{"compound": "CoSi-on-CoSi(100) thermal ALD (Co/Si-terminated starting surface, Co(CH₂CHCH₂)(CO)₃ pulse, then Si₂Cl₆ pulse, then H₂ pulse)", "system": "doses: 10 Pa for 2 s then 100 Pa for 10 s then 100 Pa for 10 s, with 5 s purges", "method": "a mean-field microkinetic model on RPBE//rev-vdW-DF2 (worse than guessing on published processes)", "remark": "this model missed its lab check; growth from the precursor alone may be false; the model has no sink for the precursor's carbon, so any that stays limits growth; self-limited growth; growth that counts as self-limited may still rise with the dose", "net Co loading per cycle at T = 400 °C [atoms/nm²]": 0.26, "net Si loading per cycle at T = 400 °C [atoms/nm²]": 0.23}
{"compound": "thermal ALD of CoSi2 on Si-terminated CoSi2(111) from Co(CH2CHCH2)(CO)3, then SiH4, then H2", "system": "doses: 10 Pa for 2 s then 100 Pa for 10 s then 100 Pa for 10 s, with 5 s purges", "method": "a mean-field microkinetic model on RPBE//rev-vdW-DF2 (worse than guessing on published processes)", "remark": "this model missed its lab check; growth from the precursor alone may be false; the model has no sink for the precursor's carbon, so any that stays limits growth; no growth of CoSi2; that may be false, as this functional puts deposition too far uphill; not yet steady", "net Co loading per cycle at T = 100 °C [atoms/nm²]": 0.00, "net Si loading per cycle at T = 100 °C [atoms/nm²]": 0.00}